DFT results

r²SCAN gives rhombohedral Ni3Te4 (R-3m) (at p = 5 GPa) a density of states within about 0.2 eV of the Fermi level of 0.655 states/eV per atom.
r²SCAN predicts that rhombohedral Ti3TaCu3 (R3m) has a density of states within about 0.2 eV of the Fermi level of 0.927 states/eV per atom.
PBEsol predicts that orthorhombic Ti2Pd3NiGe3 (Amm2) (+3% (001) biaxial strain, out-of-plane dimension fixed) has a density of states within about 0.2 eV of the Fermi level of 1.012 states/eV per atom, an energy relative to the unstrained cell of 26.78 meV/atom and a mean in-plane stress, positive in tension of 9.400 GPa.
r²SCAN gives orthorhombic MnFe5CoNi (Immm) (-1.5% equibiaxial strain in (001)) a density of states within about 0.2 eV of the Fermi level of 0.585 states/eV per atom, a spin polarisation near the Fermi level of -41.81 % and a largest spin moment on one atom of 2.792 μB.
MS1 predicts that Hf3S3Se2Te (P3m1) has a density of states within about 0.2 eV of the Fermi level of 0.176 states/eV per atom.
HSEsol predicts that Gd2Ni2In (P4/mbm) has a density of states within about 0.2 eV of the Fermi level of 0.417 states/eV per atom, a spin polarisation near the Fermi level of 2.59 % and a largest spin moment on one atom of 7.114 μB.
r²SCAN predicts that SrCrF6 (Fm-3m) (remark: doubtful: the run may have ended in a false, metastable or unconverged electronic or spin state) has a density of states within about 0.2 eV of the Fermi level of 0.980 states/eV per atom.
r²SCAN predicts that PuGa2 (P6/mmm) has a density of states within about 0.2 eV of the Fermi level of 0.922 states/eV per atom, a mean Fermi velocity of 2.521 10⁵ m/s, a spin polarisation near the Fermi level of 44.40 % and a largest spin moment on one atom of 5.332 μB.
HSE06 gives hexagonal Sn2GePb (P-6m2) (-0.8% equibiaxial strain in (10-10)) a density of states within about 0.2 eV of the Fermi level of 0.072 states/eV per atom.
MGGAC gives rhombohedral Mn2S3 (R-3c) a density of states within about 0.2 eV of the Fermi level of 0.492 states/eV per atom and a largest spin moment on one atom of 3.091 μB.
SCAN predicts that orthorhombic NbMoCu3Al3 (Pmm2) (uniaxially strained by +2.4% along [001]) has a density of states within about 0.2 eV of the Fermi level of 0.551 states/eV per atom.
BLYP gives tetragonal LaAu4Sn3 (P4/mmm) a density of states within about 0.2 eV of the Fermi level of 0.438 states/eV per atom.
r²SCAN predicts that orthorhombic VMo4Sn (Cmmm) (at p = 6 GPa) has a density of states within about 0.2 eV of the Fermi level of 0.899 states/eV per atom.
PBEsol predicts that V2NiAs (P21/m) has a density of states within about 0.2 eV of the Fermi level of 0.880 states/eV per atom.
HSEsol predicts that trigonal Fe3Co4Mn3 (P3m1) has a density of states within about 0.2 eV of the Fermi level of 0.314 states/eV per atom, a spin polarisation near the Fermi level of -23.92 % and a largest spin moment on one atom of 3.919 μB.
LDA predicts that monoclinic Ga2Al2N3As (Cm) has a density of states within about 0.2 eV of the Fermi level of 0.076 states/eV per atom.
r²SCAN+SOC gives orthorhombic Ni2InSn (Ama2) (at p = 4 GPa) a density of states within about 0.2 eV of the Fermi level of 0.454 states/eV per atom.
HSE06 gives tetragonal La3Ga (P4/mmm) (remark: doubtful: it relaxed to a cell whose proportions differ from the given one's by over 8%) a density of states within about 0.2 eV of the Fermi level of 0.996 states/eV per atom and a mean Fermi velocity of 3.124 10⁵ m/s.
LDA predicts that rhombohedral Y3N2 (R-3m) has a density of states within about 0.2 eV of the Fermi level of 0.653 states/eV per atom.
LDA predicts that tetragonal Co2Pt2PdNi (P4mm) (+1.5% equibiaxial strain in (001)) has a density of states within about 0.2 eV of the Fermi level of 1.243 states/eV per atom, a spin polarisation near the Fermi level of -55.78 % and a largest spin moment on one atom of 1.871 μB.
AM05 gives hexagonal BaZnSi (P63/mmc) (+2.4% equibiaxial strain in (10-10)) a density of states within about 0.2 eV of the Fermi level of 0.325 states/eV per atom.
PBEsol predicts that tetragonal Y3Pd2Cd (P4/mmm) has a density of states within about 0.2 eV of the Fermi level of 0.666 states/eV per atom.
LDA predicts that orthorhombic W5Ir (Cmmm) has a density of states within about 0.2 eV of the Fermi level of 1.001 states/eV per atom.
GAM gives Zr2Zn3Al3 (Pmmm) (+1.5% biaxial strain in the (100) plane) a density of states within about 0.2 eV of the Fermi level of 0.319 states/eV per atom, an energy relative to the unstrained cell of 4.533 meV/atom and a mean in-plane stress, positive in tension of 3.090 GPa.
AM05 gives tetragonal Nb2Co3Al3 (P4mm) (uniaxially strained by +0.75% along [110]) a density of states within about 0.2 eV of the Fermi level of 0.719 states/eV per atom.
r²SCAN predicts that B19 VPt has a density of states within about 0.2 eV of the Fermi level of 0.968 states/eV per atom and a mean Fermi velocity of 3.252 10⁵ m/s.
LDA gives cubic Cs2KTiF6 (Fm-3m) (-2.25% equibiaxial strain in (111)) (remark: doubtful: the average over energy may be far from the value at the Fermi level itself, and can even change the other way) a density of states within about 0.2 eV of the Fermi level of 0.811 states/eV per atom.
TASK gives hexagonal CsHfBr3 (P63/mmc) (lattice fixed to that of CsHfI3) a density of states within about 0.2 eV of the Fermi level of 0.561 states/eV per atom.
HSE12s gives Nb3Ru4In (R-3m) (-0.75% biaxial strain in the (0001) plane) a density of states within about 0.2 eV of the Fermi level of 0.607 states/eV per atom, an energy relative to the unstrained cell of 2.319 meV/atom and a mean in-plane stress, positive in tension of -3.324 GPa.
r²SCAN predicts that trigonal Cr2PdSe6 (P-31m) (at p = 2 GPa) has a density of states within about 0.2 eV of the Fermi level of 0.389 states/eV per atom, a spin polarisation near the Fermi level of 46.61 % and a largest spin moment on one atom of 2.585 μB.
PBEsol predicts that trigonal TaNbAs2 (P3m1) has a density of states within about 0.2 eV of the Fermi level of 1.179 states/eV per atom.
PBEsol gives IrRhZnGa (F-43m) a density of states within about 0.2 eV of the Fermi level of 0.249 states/eV per atom, a mean Fermi velocity of 8.981 10⁵ m/s, a shear modulus (Hill average) of 100.4 GPa, a Young's modulus (Hill average) of 263.1 GPa, an elastic constant C11 of 336.8 GPa and an elastic constant C12 of 177.2 GPa.